Computed values

With r2SCAN+rVV10, we obtain for AgGe₄Te₅ [I4/mmm, tetragonal] a heat of formation of -0.03 eV atom⁻¹. With r2SCAN meta-GGA, we obtain for NaAg₃O₄ [P2/m, monoclinic] a heat of formation of -0.45 eV atom⁻¹.